Computed values

When a vacuum-separated Hf0.5Zr0.5O2 (001) slab containing 8 cation planes and constructed from the tetragonal structure (space group P42/nmc) (Miller indices referred to a 3.6 × 3.6 × 5.2 Å cell, alternating Hf and Zr planes, clean surface) is calculated with r²SCAN+rVV10 (remark: not checked against measurements), the mean bond length of O bound to 2 cations (at the surface) is 2.02 Å, the mean Bader charge of O bound to 2 cations (at the surface) is -1.27 e, the mean bond length of O bound to 4 cations (at the surface) is 2.25 Å and the mean Bader charge of O bound to 4 cations (at the surface) is -1.33 e. When a polar o-phase (Pca21) ZrO2 (101) film with 10 layers of metal ions and vacuum on both sides (polar axis along c, clean surfaces, labeled by the as-cut polarization) is calculated with r²SCAN+rVV10 (remark: not checked against measurements; the film left that phase as it relaxed, and what it became depends on the search), the mean bond length of O bound to 2 cations (at the polarization's positive face) is 2.01 Å, the mean Bader charge of O bound to 2 cations (at the polarization's positive face) is -1.26 e, the mean bond length of O bound to 3 cations (at the polarization's positive face) is 2.12 Å and the mean Bader charge of O bound to 3 cations (at the polarization's positive face) is -1.32 e. When a polar o-phase (Pca21) HfO2 (010) film with 8 layers of metal ions and vacuum on both sides (bulk polarization along c, pristine surfaces) is calculated with r²SCAN+rVV10 (remark: not checked against measurements), the mean bond length of O bound to 2 cations (at the surface) is 1.98 Å, the mean Bader charge of O bound to 2 cations (at the surface) is -1.23 e, the mean bond length of O bound to 4 cations (at the surface) is 2.21 Å and the mean Bader charge of O bound to 4 cations (at the surface) is -1.36 e.